Compound	Case	Functional	Remark	Result
Mg at the Σ9 (114)[1-10] symmetric tilt grain boundary in bcc W	one solute atom per 0.85 nm²	RPBE	only its sign in r2SCAN was checked against measurements	ΔW<sub>sep</sub> per solute atom (Rice-Wang), as-cleaved solute site, negative for embrittlement -0.95 eV
β-phase Si<sub>3</sub>N<sub>4</sub> (0001) surface functionalized with NH<sub>2</sub> at 6.0 groups/nm² and NH at 6.0 groups/nm²	etch step (*N)SnF3 + HCl(g) → *NH + SnClF3(g) (HCl breaking the last Sn-N back bond; once the site has reacted with 2 HF; Sn in place of the reacting Si atom; the site also has a dative bond to *NH; the site also has a dative bond to *NH2), simulation box with 1.50 nm² in-plane area	HSE06-D3(BJ)//r2SCAN+rVV10	not checked against measurements; a proton is already shared or passed in the adsorbed state	binding energy of the reactant to the surface (negative if bound) -1.08 eV